Calculated properties

| formula | space group | method | result |
|---|---|---|---|
| Y2Rh3Ge | P63/mmc | r2SCAN meta-GGA | unscreened plasma energy of free electrons 3.28 eV; least unscreened plasma energy over polarisations 2.50 eV; lowest plasmon 12.22 eV; sunlight absorbed by an opaque piece 41 %; daylight through a 10 nm film 17 %; width of hyperbolic range 0.00 eV |
| Mg14GaSb | P-6m2 | r2SCAN meta-GGA | unscreened plasma energy of free electrons 4.57 eV; least unscreened plasma energy over polarisations 4.36 eV; lowest plasmon 11.66 eV; plasmonic quality −ε1/ε2 at 633 nm 1.6; sunlight absorbed by an opaque piece 17 %; daylight through a 10 nm film 17 % |
| orthorhombic Nb₅Ru₆Al | Immm | r2SCAN meta-GGA | unscreened plasma energy of free electrons 3.89 eV; least unscreened plasma energy over polarisations 2.56 eV; lowest plasmon 14.73 eV; sunlight absorbed by an opaque piece 40 %; daylight through a 10 nm film 13 %; width of hyperbolic range 0.00 eV |
| orthorhombic Cs₂PbF₅ | Immm | r2SCAN meta-GGA | unscreened plasma energy of free electrons 1.52 eV; least unscreened plasma energy over polarisations 0.06 eV; lowest plasmon 1.71 eV; interband onset 4.37 eV; width of clear window above plasmon 2.66 eV; sunlight absorbed by an opaque piece 82 % |
| tetragonal La₂NiIn₁₀ | I4/mmm | r2SCAN meta-GGA | unscreened plasma energy of free electrons 3.48 eV; least unscreened plasma energy over polarisations 1.66 eV; lowest plasmon 11.75 eV; plasmonic quality −ε1/ε2 at 633 nm 0.23; sunlight absorbed by an opaque piece 36 %; daylight through a 10 nm film 17 % |
| AuSn2As | R-3m | r2SCAN meta-GGA | unscreened plasma energy of free electrons 7.37 eV; least unscreened plasma energy over polarisations 7.28 eV; lowest plasmon 15.56 eV; plasmonic quality −ε1/ε2 at 633 nm 0.91; sunlight absorbed by an opaque piece 20 %; daylight through a 10 nm film 13 % |
| orthorhombic NiPtSi | Pnma | r2SCAN meta-GGA | unscreened plasma energy of free electrons 5.65 eV; least unscreened plasma energy over polarisations 4.61 eV; lowest plasmon 21.34 eV; plasmonic quality −ε1/ε2 at 633 nm 0.57; sunlight absorbed by an opaque piece 34 %; daylight through a 10 nm film 31 % |
| La6CP2S3 | C2/m | r²SCAN+rVV10 | unscreened plasma energy of free electrons 3.54 eV; least unscreened plasma energy over polarisations 3.37 eV; lowest plasmon 11.64 eV; sunlight absorbed by an opaque piece 67 %; daylight through a 10 nm film 66 %; width of hyperbolic range 0.00 eV |